LDA run on Cr2Se3 (R-3, no. 148) (remark: doubtful) finished: density of electronic states g(E) within roughly 0.2 eV on either side of the Fermi level = 0.220 states/eV per atom